DFT results

At the r²SCAN level, Mg5Zn2O7 (C2/m) shows a calculated VBM–CBM gap of 3.74 eV.
At the GGA-PBE level, SnGe2STe2 (Cm) (-1% uniaxial strain along [010]) shows a longest Sn–X distance (X = first-shell neighbor) of 3.376 Å and a mean ε_trans of 0.346 %.